DFT results

At the hybrid DFT (HSE06) level, Cl13Li4Pb2Rb [P1] shows a calculated minimum vertical gap between the valence and conduction bands of 2.72 eV.
At the DFT (r2SCAN) level, C2NV6(11-22) surface [P-31m] shows an E_surf of 3.07 J/m2.
According to r2SCAN+D4, BrHfN [P4/nmm] has a calculated minimum vertical gap between the valence and conduction bands of 2.35 eV.
At the HSE06, with the vacuum from r2SCAN+rVV10 level, InO4Sb(010) surface [P2/c] shows an ionization energy (HSE06) of 8.50 eV and a depth of the HSE06 conduction band edge below the vacuum level at the most stable surface of 5.83 eV.
According to DFT (r2SCAN), Li3O3RbZn [Cmme] has a magnetic moment of 0.00 μB per atom.
According to the DFT code (rVV10), Hf in siliceous CHA zeolite containing 0 Ge has a magnitude of the H2O adsorption energy of 87.2 kJ mol⁻¹, a theoretical density of 1.75 g cm⁻³ and a pore-limiting diameter (PLD) of 3.5 Å.
According to DFT (r2SCAN), ilmenite-type GeO3Zn [R-3] has a theoretical density of 6.26 g cm⁻³, an energy relative to the most stable decomposition products of 16 meV/atom and a cohesive energy E_c of 4.53 eV atom⁻¹.
According to r2SCAN+rVV10, BBiSc3(110) surface [Pm-3m] has an E_surf of 1.66 J/m2.